{"formula": "Na₄PbO₄", "sg": "Cmcm, No. 63", "xc": "DFT (r2SCAN)", "density [g/cm³]": 4.31, "energy above competing phases [meV/atom]": 39, "cohesive energy [eV/atom]": 3.47}